DFT results

[r²SCAN] Ni3Cu (Pm-3m), (110) surface, ending in half a plane of Ni over NiCu: direction-averaged surface stress (tensile positive) = 2.3 N/m
[r2SCAN with HSE06 band edges] chalcopyrite cadmium germanium phosphide (I4̄2d), O substituting for P, growth conditions giving the lowest defect formation energy: formation energy at the VBM for charge state +1 = 1.20 eV, formation energy at the VBM for charge state 0 = 2.01 eV, formation energy at the VBM for charge state -1 = 2.87 eV